Computed values

## Ag2Au8Ge (space group P4/mmm, #123)
r2SCAN meta-GGA results
formation energy from the elements: 0.00 eV atom⁻¹

## Fe12GaSi3 (space group R-3m, #166)
r2SCAN meta-GGA results
ρλ figure of merit along the worst transport axis: 11.1 ×10⁻¹⁶ Ω m²
spin polarization P of the electric current: 73 %

## Pd8AuBi2 (space group C2/m, #12)
r2SCAN meta-GGA results
abs. cross section per particle volume (small sphere in water, 400–700 nm): 17 μm²/μm³
abs. cross section per particle volume (small sphere in water, 700–1350 nm): 4.4 μm²/μm³

## MgCPH6Cl3 (space group P1)
r²SCAN+rVV10 results
distance to the convex hull: 0.0 meV per atom
cohesive energy per atom: 3.38 eV atom⁻¹
D_calc: 1.72 g/cm³

## C11H11ClN4O2 (space group Cc, #9)
r²SCAN+rVV10 results
electron effective mass along the b axis: 1.2 m_e
CB effective mass me* at 8° from the a* direction: 4.0 m_e
effective electron mass at 8° to the c direction: 19 m_e

## Fe2IrBr8 (space group Cm, #8)
r²SCAN+U+rVV10 results
hole effective mass along b: 2.4 m_e
hole eff. mass (c direction): 4.3 m_e

## Zr2Co2Au (space group P4/mbm, #127)
r2SCAN meta-GGA results
principal EFG component Vzz at the Zr site: 5.30 ×10²¹ V/m²
asymmetry parameter of the electric field gradient at Zr: 0.38
absolute value of eQV_zz/h at the zirconium nucleus: 22.6 MHz
frequency of the uppermost Zr NQR line: 6.59 MHz
principal EFG component Vzz at the Co site: 3.83 ×10²¹ V/m²
asymmetry parameter of the electric field gradient at Co: 0.81

## SrPt3P (space group P4mm)
r2SCAN meta-GGA results
unscreened free-electron (Drude) plasma energy: 4.72 eV
minimum unscreened plasma energy over polarizations: 4.20 eV
position of the lowest plasmon resonance: 14.88 eV
negative of the ratio of the real to the imaginary part of the permittivity at 633 nm: 0.19
solar-weighted absorptance of an optically thick sample: 41 %
visible light transmittance of a 10 nm film: 26 %